Calculated properties

| Crystal | Symmetry | Case | Method | Remark | Result | observed |
|---|---|---|---|---|---|---|
| Bi$_{2}$MoO$_{6}$ | P4$_{2}$/mnm, tetragonal | - | optB88-vdW | - | calculated widest gap near the Fermi level 0.930 eV; calculated gap between filled and empty levels 0.930 eV | Bi2MoO6 (Pca21): band gap = 2.7 eV (direct, approximate) |
| RhTa$_{2}$ | I4/mcm, tetragonal | (101)-oriented surface, 11.9-Å-thick slab | PBEsol | - | density of states within about 0.2 eV of the Fermi level 0.966 states/eV per atom | - |
| AmCl$_{3}$ | P6$_{3}$/m, hexagonal | neutral O interstitial, 24-atom supercell, elemental reference states | r2SCAN | doubtful: the cell isn't fully relaxed | formation energy 2.66 eV | - |
| InSbSe2 | R-3m | Br substituting for Se, 1 in 14 | PBEsol | - | substitution energy 0.04 eV | - |
| Mg4La4ZnCd3In4 | P-43m | - | PET-MAD-S 1.6 (machine-learned potential) | - | formation energy -0.43 eV/atom | - |
| AlAs$_{3}$Ga$_{5}$N$_{3}$ | P31m, trigonal | - | PBEsol | - | calculated band gap 0.00 eV | - |
| B$_{3}$LiN$_{6}$Sr$_{4}$ | Im-3m, cubic | - | LDA | doubtful: it includes the strain energy of another functional's geometry | formation energy -1.51 eV/atom | - |
| Te$_{4}$Ti$_{5}$ | I4/m, tetragonal | Ta-on-Ti substitution (12-fold site), 1/15 substitution | r2SCAN | - | lattice constant a 10.21 Å; lattice constant c 3.748 Å; mean distance from the doped site to its 12 nearest neighbours 2.924 Å; change in volume per atom 0.049 % | - |